MnTa3O6 in No. 71; DFT-PBE; energy of formation: -2.2 eV/atom
TaNbN3 in No. 62; DFT-r2SCAN; energy of formation: -1.2 eV/atom
(SCl2)(POCl3) in No. 11; r2SCAN+rVV10; energy of formation: -0.9 eV/atom
CuNbS2 in P-6m2; DFT-r2SCAN; energy of formation: -0.9 eV/atom
Hf6W2C7 in No. 164; DFT-r2SCAN; energy of formation: -0.8 eV/atom
RbMnO2 in No. 63; r2SCAN+U+rVV10; energy of formation: -1.9 eV/atom
AlV2BO8 in P212121, no spin; DFT-r2SCAN; energy of formation: -2.7 eV/atom
ThNi3Ir2 in Cmmm; DFT-r2SCAN; energy of formation: -0.5 eV/atom